crystal; space group; case; functional; result
YPt2Si; Cmcm, #63; -; the RPA on formation and cohesion (on PBEsol's orbitals); formation energy in the random phase approximation -1.19 eV atom⁻¹
LaZrAs; I4/mmm; no spin; r2SCAN; "density 6.79 g/cm3; atomisation energy per atom 5.27 eV atom⁻¹; D(EF) 1.11 per eV per atom"
ordered CsI0.8Cl0.2; P4/mmm, #123; -; r²SCAN+rVV10; formation energy from the elements -1.90 eV atom⁻¹
V2TcSi; F-43m, #216; -; r2SCAN; "maximum on-site magnetic moment 1.85 μ_B; magnetic polarization J 0.51 T; modulus of the electron spin polarization P(EF) 7 %; energy advantage of parallel spin alignment over the best alternative arrangement 36 meV per magnetic atom"
Li4Ca3Si2N6; P-1, #2; -; DD-RSH-CAM; computed band-gap energy 4.86 eV
KRuWO6; P4/nmm; -; r2SCAN; "maximum on-site magnetic moment 1.19 μ_B; magnetic polarization J 0.00 T"
MgMn2Ni4Al; I41/amd, #141; -; r2SCAN; net magnetization 1.28 Bohr magnetons per atom
Li7VF9; Cm, #8; -; r²SCAN+U; atomic volume 9.1 Å³ per atom